{"formula": "Na2IrO3 (sodium iridate)", "sg": "C2/m, No. 12", "xc": "BEEF-vdW", "magnetic moment per atom [μB per atom]": 0.17}
{"formula": "MgCr2O4", "sg": "Fd-3m", "xc": "r2SCAN0", "remark": "in its own antiferromagnetic order", "magnetic moment per atom [μB per atom]": 0.00}
{"formula": "BaMn2As2 (barium manganese arsenide)", "sg": "I4/mmm, No. 139", "xc": "r2SCAN+D4", "remark": "in its own antiferromagnetic order", "magnetic moment per atom [μB per atom]": 0.00}
{"formula": "CaC2-type gadolinium dicarbide", "xc": "RPBE", "remark": "in its own antiferromagnetic order", "magnetic moment per atom [μB per atom]": 0.00}
{"formula": "C14 TiCr2", "sg": "P63/mmc", "xc": "r2SCANh", "magnetic moment per atom [μB per atom]": 0.04}
{"formula": "MnGeO3 (manganese metagermanate)", "sg": "Pbca, No. 61", "xc": "BLYP", "remark": "in its own antiferromagnetic order", "magnetic moment per atom [μB per atom]": 0.00}
{"formula": "CsGdHgSe3", "sg": "Cmcm", "xc": "optB88-vdW", "remark": "in its own antiferromagnetic order", "magnetic moment per atom [μB per atom]": 0.00}
{"formula": "YbAs (ytterbium monoarsenide)", "sg": "Fm-3m, No. 225", "xc": "rev-vdW-DF2", "magnetic moment per atom [μB per atom]": 0.00}
{"formula": "tetragonal CeC2", "sg": "I4/mmm", "xc": "vdW-DF-cx", "magnetic moment per atom [μB per atom]": 0.00}
{"formula": "marcasite FeTe2", "sg": "Pnnm", "xc": "GGA-PBEsol", "magnetic moment per atom [μB per atom]": 0.00}
{"formula": "o-Fe7C3", "sg": "Pnma, No. 62", "xc": "LAK", "magnetic moment per atom [μB per atom]": 1.72}
{"formula": "rock salt europium(II) telluride", "xc": "r2SCAN+D4", "magnetic moment per atom [μB per atom]": 3.50}
{"formula": "rock salt manganese monoxide", "sg": "Fm-3m, No. 225", "xc": "r2SCAN+D4", "remark": "in its own antiferromagnetic order", "magnetic moment per atom [μB per atom]": 0.00}
{"formula": "C14 ScMn2", "sg": "P63/mmc", "xc": "revPBE", "magnetic moment per atom [μB per atom]": 0.08}
{"formula": "Ba2BiFeS5", "sg": "Pnma, No. 62", "xc": "HSE", "remark": "in its own antiferromagnetic order", "magnetic moment per atom [μB per atom]": 0.00}
{"formula": "filled skutterudite LaFe4Sb12", "xc": "r2SCAN+D3", "remark": "in its own antiferromagnetic order", "magnetic moment per atom [μB per atom]": 0.00}